First-principles data

Formula & System & Functional & Remark & ε(+6/0) − E$_{VBM}$, a-In$_2$O$_3$ [eV] \\
\hline
nitrogen on the oxygen site with added hydrogen near the interface of a-HfO$_2$ on a-In$_2$O$_3$ & within non-crystalline In$_2$O$_3$, 2.3 Å from interface no. 1 & HISS & one site in one model; the glass itself may hold the carrier; the passivant doesn't stay bonded at the defect; includes a wider rearrangement of the stack; its depth differs with its charge; the same calculation in HSE06 missed its lab check & 2.34 \\